{"formula": "monoclinic Zn₂Sn₂AsP₃", "sg": "C2, monoclinic", "case": "600 K", "xc": "r2SCAN", "cubic forces at classical thermal displacements percent of harmonic": 24, "four phonon percent of heat carrying phonons scattering": 18, "tunnelling percent of conductivity": 1}